Task: estimate the hybrid DFT (HSE06) result for Ba3P2S8 in P-3m1.
Answer: computed smallest direct band-gap energy Eg,dir 2.99 eV and computed electronic band gap Eg with SOC included 2.99 eV

Task: estimate the r2SCAN+U result for Cs2Cu3ZrF12 in P21/m.
Answer: computed smallest direct band-gap energy Eg,dir 2.61 eV

Task: estimate the hybrid DFT (HSE06) result for Mn2Nb3O12V in Pc.
Answer: computed smallest direct band-gap energy Eg,dir 2.39 eV

Q: What does hybrid DFT (HSE06) give for Ba2CaRhO6 in Fm-3m?
A: The computed smallest direct band-gap energy Eg,dir is 1.13 eV.